When Zr on Hf's site in monoclinic HfO2 in P21/c (charge 0, atom: O with 2 Hf at 2.04 to 2.13 Å and 1 Zr at 2.06 Å, 2.1 Å from the defect) is calculated with PBEsol ΔSCF on r2SCAN geometries (remark: such values missed their lab check), the core-level O 1s binding-energy shift (relative to the same site in the perfect crystal) is -0.01 eV and the core-level O 1s binding-energy shift (relative to the mean over O's sites in the perfect crystal) is -0.25 eV.

When the reaction O-H* + Ru(cymene)(chd) → O-Ru(cymene)(chd·H)* (Ru(cymene)(chd) = (1,3-cyclohexadiene)(p-cymene)ruthenium) at a full inhibitor layer of (dimethylamino)trimethylsilane (bound by SiMe3(NMe2) + H* → SiC3H9* + C2H7N; 0.7 per nm²) on methyl-terminated amorphous SiO₂ with residual OH (2.8 Si-CH₃ and 1.4 OH per nm²), a model of SiOCH (slab cell with a surface area of 1.45 nm²) is calculated with r2SCAN+rVV10 (remark: not checked against measurements; one patch of a glass that a learned potential made; the slab may have a lower form), the reaction energy (from the separated reactants to the adsorbed products) is -0.43 eV.

We ran r2SCAN+rVV10 on the band of the symmetric Si-H stretch of SiH2 bonded to Ge and Si (one mode per cell) at the reacting site after the step Si2H6(g) → Si2H5* + H* (at neighbouring atoms of two dimers in one row (bare Ge and bare Ge)) on clean Ge(001)-2×1 (2.6 nm² cell) (remark: the product may have lower forms) and found that its harmonic wavenumber is 2184 cm-1, its anharmonic wavenumber (Morse estimate) is 2106 cm-1 and its harmonic wavenumber with D in place of H is 1563 cm-1.

We ran RPBE on a Ga dangling bond (backed by two As and one O) near the interface of Al2O3 on Ga-terminated GaAs(001) (0.8 Å into the GaAs from interface 1, the upper cation-terminated (001) face of GaAs against Al2O3, total charge 0, reaction: Ga-H + HF → Ga-F + H2) (remark: one path at one site in one model; the start is hardly a minimum; not checked against measurements) and found that its forward barrier is 0.03 eV.